Computed values

strontium pyrotantalate (Sr2Ta2O7) (space group Cmcm, #63); HSE06 with spin-orbit coupling where it matters, over all directions; effective mass of electrons: 0.96 m_e
Ba4Lu6O13 (space group Iba2); HSE06 with spin-orbit coupling where it matters, over all directions; effective mass of electrons: 0.50 m_e
sillenite PbBi12O20; HSE06 with spin-orbit coupling where it matters, over all directions; effective mass of electrons: 2.58 m_e
magnesium orthotellurate (Mg3TeO6) (space group R-3, #148); r2SCAN+rVV10; effective mass of electrons: 0.45 m_e
LaPrCr2O6 (space group Pmc21); r2SCAN+rVV10; effective mass of electrons: 1.04 m_e
perovskite SrHfS3 (space group Pnma); r2SCAN, without spin-orbit coupling, over all directions; effective mass of electrons: 0.46 m_e
Bi6UO12 (space group R-3, #148); HSE06 with spin-orbit coupling where it matters, over all directions; effective mass of electrons: 33.12 m_e
Ga3AlP4 (space group I-42m, #121), carriers: electrons; HSE06 with spin-orbit coupling where it matters, over all directions; effective mass of electrons: 0.40 m_e
quartz-type gallium arsenate; HSE06 with spin-orbit coupling where it matters, over all directions; effective mass of electrons: 0.44 m_e
LiScS2 (space group R-3m, #166); r2SCAN+rVV10; effective mass of electrons: 0.60 m_e
Sr2GeS4 (space group Ama2, #40); r2SCAN, without spin-orbit coupling, over all directions; effective mass of electrons: 0.63 m_e
MgZn2S3 (space group Cmc21, #36); r²SCAN; effective mass of electrons: 0.24 m_e
scheelite-type BaWO4 (space group I41/a); r2SCAN+rVV10, without spin-orbit coupling, over all directions; effective mass of electrons: 2.41 m_e
ZnBeO2 (space group I-42d, #122); r2SCAN+rVV10; effective mass of electrons: 0.39 m_e
melilite-type Ba2ZnGe2O7; r2SCAN+rVV10; effective mass of electrons: 0.40 m_e
CdZn3Se4 (space group P-43m); r2SCAN, without spin-orbit coupling, over all directions; effective mass of electrons: 0.13 m_e
Hf2(CN2)N2 (space group P-3m1); r2SCAN, without spin-orbit coupling, over all directions; effective mass of electrons: 0.90 m_e
SrTeO4 (space group Pbcn); r2SCAN+rVV10; effective mass of electrons: 0.55 m_e
SrNdAlO4 (space group I4mm, #107); r2SCAN+rVV10; effective mass of electrons: 0.55 m_e
8H-silicon carbide; r2SCAN+rVV10; effective mass of electrons: 0.39 m_e [expt.: SiC (phase not stated): electron mass 0.6 m_e]
Ba3GeO5 (space group I4/mcm, #140); r2SCAN, without spin-orbit coupling, over all directions; effective mass of electrons: 0.47 m_e
potassium metaantimonate (KSbO3) (space group R-3, #148); r²SCAN; effective mass of electrons: 0.48 m_e
Mg8Ge8As12P3N (space group C2, #5); r2SCAN, without spin-orbit coupling, over all directions; effective mass of electrons: 0.22 m_e
GdBiTe3 (space group R3m); r2SCAN+rVV10; effective mass of electrons: 0.90 m_e
Cs2BaNb2O7 (space group Fmm2, #42); r2SCAN, without spin-orbit coupling, over all directions; effective mass of electrons: 0.95 m_e
Ba8Zr3Sb4O24 (space group I4/mmm, #139); HSE06 with spin-orbit coupling where it matters, over all directions; effective mass of electrons: 0.57 m_e
tetragonal BaO2 (space group I4/mmm); r2SCAN+rVV10; effective mass of electrons: 0.57 m_e
Sr2CaZr3O9 (space group P4/mmm); r2SCAN+rVV10, without spin-orbit coupling, over all directions; effective mass of electrons: 0.56 m_e
Au2SnO3 (space group P212121, #19); r2SCAN, without spin-orbit coupling, over all directions; effective mass of electrons: 1.08 m_e
Sc3IrO6 (space group R-3); r2SCAN, over all directions; effective mass of electrons: 3.85 m_e
CuAlP2S6 (space group P21/c, #14); r2SCAN, without spin-orbit coupling, over all directions; effective mass of electrons: 0.49 m_e
CaTi2SnO6 (space group Amm2); HSE06 with spin-orbit coupling where it matters, over all directions; effective mass of electrons: 1.47 m_e